Calculations on the (101) surface of Cu4TiSe4 (I-42m) (ending in half a plane of Cu over Se, Cu, Se and CuTi) with r2SCAN meta-GGA yield an E_surf of 0.55 J m⁻².
With r2SCAN meta-GGA, we obtain for a dilute Se impurity in tetragonal Sr2Bi2Ti2OF2 (I4/mmm, No. 139) (remark: it replaces Bi; with a chemical potential of -0.5 eV for the replaced atom) an impurity solution energy relative to its pure element of -2.16 eV.
With r2SCAN+rVV10 with HSE06 band edges, we obtain for interstitial In in wurtzite InP (P63mc) an ε(+2/+1) − E_v of 0.25 eV, an E_c − ε(+2/+1) of 1.23 eV, an ε(+1/0) − E_v of 1.47 eV and an E_c − ε(+1/0) of 0.01 eV.
With r2SCAN+U, we obtain for the (010) surface of LiLa4NiO8 (Cmmm) (ending in 2 O over 2 La) an energy of occupied surface states above the valence band maximum of 0.26 eV and a directionally averaged tensile surface stress of 2.9 N/m.
With DD-RSH-CAM, we obtain for substitutional carbon on the nitrogen site in tetragonal ordered ZnGe0.5Si0.5N2 (I-4, No. 82) an ε(+3/+2) − E_v of 0.31 eV, an E_c − ε(+3/+2) of 4.27 eV, an ε(0/-1) − E_v of 2.20 eV and an E_c − ε(0/-1) of 2.38 eV.
Calculations on substitutional phosphorus on the silicon site in monoclinic Cu2MgSiSeS3 (Cm, No. 8) (in the growth limit that most favours this defect) with r2SCAN with HSE06 band edges yield an energy of defect formation with the Fermi level at the gap centre of 1.97 eV.
Calculations on the (10-12) surface of CaZn2As2 (P-3m1) (ending in As over Zn, from the bulk band edges) with r2SCAN meta-GGA yield an E_vac − E_VBM of 4.47 eV.
With r2SCAN+rVV10, we obtain for the (01-1) surface of triclinic C14H6K2O18Tb2 (P-1, No. 2) (H (out of HO) termination above a half layer of H, K, O, O (out of HO) and H, from the bulk band edges) (remark: 4f levels left out) a conduction band minimum below the vacuum level of 2.55 eV.
With r2SCAN meta-GGA, we obtain for the (221) surface of monoclinic CuBSeS (Cc, No. 9) (Se termination above CuB2SeS, from the bulk band edges) an E_vac − E_VBM of 5.14 eV.
With r2SCAN meta-GGA, we obtain for the (011) surface of orthorhombic SrAg2Al5 (Immm, No. 71) (Al termination above Ag) a work function Φ of 4.42 eV.
Calculations on an oxygen vacancy defect in rhombohedral La2OSeF2 (R-3m, No. 166) with r2SCAN with HSE06 band edges (remark: further charges may be stable) yield an ε(+2/+1) − E_v of 2.02 eV, an E_c − ε(+2/+1) of 1.75 eV, an ε(+1/0) − E_v of 3.00 eV, an E_c − ε(+1/0) of 0.76 eV, an ε(0/-1) − E_v of 3.04 eV and an E_c − ε(0/-1) of 0.72 eV.
Calculations on the (010) surface of orthorhombic BaAu2GeS4 (C2221, No. 20) (Ba termination above 2 S) with r2SCAN meta-GGA yield a directionally averaged tensile surface stress of -0.1 N/m.
Calculations on tetragonal Nb2VO6 (P42/mnm, No. 136) with r2SCAN meta-GGA yield a computed energy band gap of 0.13 eV.
With HSE06 hybrid DFT, we obtain for H2TeO4 (P21/c) a computed monolayer bandgap E_g of 4.21 eV.
With r2SCAN with HSE06 band edges, we obtain for substitutional arsenic on the selenium site in orthorhombic Na2PtSe2 (Cmc21, No. 36) (4a (0, 0.22, 0.5)) (remark: further charges may be stable) a full width at half maximum of the emission band at room temperature for hole capture at charge -1 of 0.29 eV.
With r2SCAN+rVV10, we obtain for BiSb2As (R3m) a monolayer thickness t (top to bottom atomic plane) of 5.30 angstrom, a relaxation strain of the exfoliated layer of -0.5 %, an interlayer d-spacing of the bulk of 8.33 angstrom and a shortest distance between atoms in adjacent layers of 3.88 angstrom.
With r2SCAN with HSE06 band edges, we obtain for La on Si's site in 3C-SiC (F-43m) a full width at half maximum of the emission band at room temperature for hole capture at charge -1 of 0.39 eV.
With r2SCAN+rVV10, we obtain for the (10-10) surface of hexagonal La2PtAs2 (P63/mmc, No. 194) (As (out of La2As) termination above 2 La (out of La2As) and Pt2As2) an E_surf of 1.32 J m⁻².
With r2SCAN with HSE06 band edges, we obtain for In on Zr's site in HfZrO4 (Cmmm) (remark: further charges may be stable) a no-phonon line energy for electron trapping by the defect in charge state 0 of 4.67 eV, a Franck–Condon relaxation energy on electron trapping by the 0 charge state of 1.27 eV, an average phonon energy for electron capture in charge state 0 of 48 meV, a Huang–Rhys factor (lower bound) for electron capture in the 0 charge state of 26.3, a classical activation energy for non-radiative electron capture by a centre of charge 0 of 2.27 eV and a luminescence band maximum for radiative capture of an electron by the defect with charge 0 of 3.40 eV.
With r2SCAN with HSE06 band edges, we obtain for an interstitial hydrogen atom in monoclinic TiAs2O7 (C2/c, No. 15) a zero-phonon line (ZPL) for hole capture at q = 0 of 3.80 eV, a reorganisation energy λ for hole capture by a centre of charge 0 of 0.80 eV, an avg. phonon energy (h⁺ capture at q = 0) of 91 meV, a Huang–Rhys factor (lower bound) for hole capture in the 0 charge state of 8.8, a classical barrier height E_b for nonradiative h⁺ capture at q = 0 of 2.81 eV and a luminescence band maximum for radiative capture of a hole by the defect with charge 0 of 3.00 eV.
Calculations on the (110) surface of Te2SO7 (Pmn21) (ending in O over 2 O, from the bulk band edges) with r2SCAN+rVV10 yield an E_vac − E_VBM of 7.98 eV.
With r2SCAN with HSE06 band edges, we obtain for C on As's site in Na8GeAs4 (Fd-3m) (in the growth that favours it most) (remark: further charges may be stable) an energy of defect formation with the Fermi level at the gap centre of 3.80 eV.
With r2SCAN with HSE06 band edges, we obtain for an interstitial hydrogen atom in orthorhombic MgSiO3 perovskite (in the growth limit that most favours this defect) an energy of defect formation with the Fermi level at the gap centre of 2.47 eV.
Calculations on the (10-11) surface of Cu2GaAlO4 (P-3m1) (ending in half a plane of Ga over O, from the bulk band edges) with HSE06 hybrid DFT yield an E_vac − E_VBM of 4.76 eV.
Calculations on the (01-1) surface of Mg2V2O7 (P-1) (ending in O over O, from the bulk band edges) with HSE06 hybrid DFT yield a conduction band minimum below the vacuum level of 5.04 eV.
Calculations on O vacancy in rhombohedral Ca3SiO5 (R3m) (site 3a at 0 0 0.94) with r2SCAN with HSE06 band edges (remark: further charges may be stable; The perfect crystal gains by a distortion that a defect or a carrier set off in another calculation, so it is probably unstable at 0 K, and these numbers are for the undistorted form) yield an unpaired-spin count for q = +2 of 0.00, an unpaired-spin count for q = +1 of 1 and an unpaired-spin count for q = 0 of 0.00.
With r2SCAN with HSE06 band edges, we obtain for interstitial oxygen in α-Ga2O3 (R-3c, No. 167) an unpaired-spin count for q = +2 of 2, an unpaired-spin count for q = +1 of 1, an unpaired-spin count for q = 0 of 0.00 and an unpaired-spin count for q = -2 of 0.00.
With r2SCAN+rVV10 with HSE06 band edges, we obtain for substitutional fluorine on the sulfur site in cubic Ag3TaS4 (P-43m, No. 215) (in the growth limit that most favours this defect) an energy of defect formation with the Fermi level at the gap centre of 2.28 eV.
Calculations on the (10-11) surface of LaAlSi2 (P-3m1) (ending in Si over Al) with r2SCAN meta-GGA yield a change in distance of the outermost Si atoms from the slab midplane on relaxation of -0.21 angstrom.
Calculations on the (111) surface of cubic Ho2O3 (Ia-3, No. 206) (3 O termination above 3 O and 3 O, from the bulk band edges) with HSE06 hybrid DFT (remark: 4f levels left out) yield an E_vac − E_VBM of 6.97 eV.
With r2SCAN+rVV10 with HSE06 band edges, we obtain for a bismuth-on-calcium antisite defect in trigonal Ca2Bi2Se5 (P-3m1, No. 164) (in the growth limit that most favours this defect) (remark: further charges may be stable) an energy of formation for net charge +1 with the electron chemical potential at the VBM of -0.73 eV and an energy of formation for net charge 0 with the electron chemical potential at the VBM of 0.71 eV.
Calculations on the (101) surface of HoPtAl (Pnma) (ending in HoPt over Ho) with r2SCAN meta-GGA yield a directionally averaged tensile surface stress of 2.1 N/m.